Simulation summary

According to r²SCAN, a neutral Re vacancy in Ba2ZnReO6 (space group Fm-3m) (40-atom cell, from the pure elements) has a defect formation enthalpy ΔH$_{f}$ of 8.81 eV.

According to r²SCAN+SOC, a neutral indium vacancy defect (site 1 of 3) in In$_{3}$Al$_{2}$N$_{3}$As$_{2}$ (space group Cm, monoclinic) (30-atom cell, from the pure elements) has a defect formation enthalpy ΔH$_{f}$ of 2.02 eV.